SiClCH3 adsorbed on Ru(0001) by rev-vdW-DF2 (remark: this method missed its lab check) => formation energy (gas-phase reference states: CH$_{4}$, SiH$_{4}$, HCl, H$_{2}$) -2.56 eV
Ir(111) with adsorbed SiCl$_{2}$CH$_{3}$ by RPBE//rev-vdW-DF2 (remark: the same calculation in rev-vdW-DF2 missed its lab check) => formation energy (gas-phase reference states: CH$_{4}$, SiH$_{4}$, HCl, H$_{2}$) -1.94 eV
Cl on O's site in amorphous In-Zn oxide (In:Zn = 1:1), mean over sites, Fermi level at the conduction band minimum, against ½Cl2 and ½O2 by r2SCAN meta-GGA (remark: a learned potential made the glass; not checked against measurements; some sites trap no further electrons) => E$_{form}$, charge state +1 1.05 eV
CH3CH2CH2CH2 adsorbed on Mo(110) by rev-vdW-DF2 (remark: this method missed its lab check) => formation energy w.r.t. CH$_{4}$(g) + H$_{2}$(g) 1.42 eV
Al(CH$_{3}$)$_{2}$BrCl on the γ-TiAl(110) surface terminated by Al by rev-vdW-DF2 (remark: this method missed its lab check) => energy of formation from Al(s), HBr(g), CH$_{4}$(g), HCl(g) and H$_{2}$(g) -2.49 eV
H2O/2OH defect from one additional water molecule in amorphous In-Ga-Zn-O (cation composition 1:3:6), at a site beside a void where it rests at charge 0 as two hydroxyls, with O bonded to Ga at 1.93 Å, Zn at 2.18 Å, In at 2.28 Å, and O bonded to Zn at 2.00 Å, Zn at 2.08 Å, Ga at 2.12 Å, Fermi level at the conduction band minimum, against water vapour by HSE06 hybrid DFT (remark: a learned potential made the glass; not checked against measurements, and a related check on crystals missed; without dispersion; one site in one model) => E$_{form}$, charge state 0 -0.71 eV
adsorbed Ta(HBr)(NH) species on the N-terminated (10$\bar{1}$1) facet of ε-phase TaN by rev-vdW-DF2 (remark: this method missed its lab check) => formation energy relative to Ta(s), HBr(g), NH$_{3}$(g) and H$_{2}$(g) -1.18 eV
AlH(Me-amd)(ads) on Rh(111), Me-amd: N,N'-dimethylacetamidinate by optB88-vdW//rev-vdW-DF2 (remark: the same calculation in rev-vdW-DF2 missed its lab check) => formation energy relative to Al(s), CH$_{4}$(g), NH$_{3}$(g) and H$_{2}$(g) 0.60 eV
+2 charged peroxide defect (self-trapped holes) in amorphous InGaZnO$_{4}$ with a low density of 5.24 g cm⁻³, mean across valence-band-edge sites, ε$_{F}$ at the CBM, defect-free film as reference by HSE06 hybrid DFT (remark: a learned potential made the glass; not checked against measurements, and a related check on crystals missed) => E$_{form}$, charge state +2 3.72 eV
MoN(ads) on β-Mo$_{2}$N(001) (Mo/N-term.) by rev-vdW-DF2 (remark: this method missed its lab check) => reaction energy of formation from solid molybdenum, gaseous NH$_{3}$ and gaseous H$_{2}$ 1.34 eV
CH2C(O)CHNCH2O adsorbed on Cu(111) by rev-vdW-DF2 (remark: this method missed its lab check) => formation energy (gas-phase reference states: CH$_{4}$, H$_{2}$O, NH$_{3}$, H$_{2}$) 5.93 eV
MoCl on tetragonal MoSi$_{2}$(112) with Si termination by optB88-vdW//rev-vdW-DF2 (remark: the same calculation in rev-vdW-DF2 missed its lab check) => reaction energy of formation from solid molybdenum, gaseous HCl and gaseous H$_{2}$ -1.48 eV
F on O's site in amorphous Ga-Zn oxide (Ga:Zn = 2:1), at an O site originally bonded to Ga at 1.83 Å, Ga at 1.94 Å, Zn at 2.09 Å, Fermi level at the conduction band minimum, against ½F2 and ½O2 by DD-PBE0 (remark: a learned potential made the glass; not checked against measurements; one site in one model) => E$_{form}$, charge state +1 0.19 eV, E$_{form}$, charge state -1 0.26 eV